{"compound": "3C-SiC", "system": "Se at the C position, 1 × 10²⁰ cm⁻³ defects in the +1 charge state, 1 unpaired electron each, excluding scattering by free carriers", "method": "r2SCAN + T-matrix and Boltzmann transport", "remark": "this method missed its lab check on dopants that give free carriers; the defect's scattering is probably a little low; leaves out scattering by the defect's spin or reorientation; may not be converged in the phonon mesh; sensitive to a small gap between the defect's levels", "reduction of the lattice thermal conductivity at 300 K [%]": 57, "added thermal resistivity at 300 K [m K/kW]": 2.6}